Computed values

- TiVO4 (I41md), +2% uniaxial strain along [100], other dimensions held: r²SCAN calculated energy gap 0.00 eV
- C8H18N2Te4 (C2/m, No. 12), at 0.5 GPa: rVV10 (remark: without LO-TO splitting) highest Γ-point phonon frequency 3026 1/cm
- TaW3S4Se4 (Imm2): r²SCAN+SOC (remark: doubtful: it includes the strain energy of another functional's geometry) enthalpy of formation -0.81 eV/atom
- C7H3ClN2O2 (P-1, No. 2), +1.6% uniaxial deformation along [010]: DD-RSH-CAM calculated energy gap 5.76 eV